First-principles data

tantalum cluster (n = 6) on a monolayer WSe2 support, most favorable adsorption geometry found, cluster unreacted with the surface by r2SCAN+rVV10 (remark: this method missed its lab check; rests on an intact structure that is metastable against reacting with the surface) => binding energy per atom relative to isolated adatoms (positive = bound) 3.39 eV, ΔE of fission into supported clusters of size 4 and 2 6.78 eV
*N(CH3)2 → *CH3NCH2 + *H over Mo(321) by rev-vdW-DF2 (remark: not checked against measurements) => reaction energy with each species adsorbed separately -0.34 eV
amorphous HfO2 between W(110) electrodes with 6.2 more O per nm², O atom (bonded to 3 Hf at 2.07 to 2.23 Å; 5.0 Å into the amorphous HfO2 from the electrode's outer plane) in a stack by r2SCAN ΔSCF (remark: atoms' shifts narrowly missed their lab check; one small model of the interface; the stack has a lower, rebuilt form; the shift's zero is unsure by a few tenths of an eV) => O 1s binding energy shift relative to the average in amorphous HfO2 at 3 to 5.5 Å from the metal -0.18 eV
dissociation of adsorbed CHCCC into adsorbed CHC and C2 on the Al-terminated Al3Ta(110) surface by RPBE//rev-vdW-DF2 (remark: not checked against measurements) => reaction energy with each species adsorbed separately 0.46 eV